Computed values

compound, symmetry, functional, V/N [A^3/atom]
MnSbF8, P-1, r2SCAN+U+rVV10, 14.1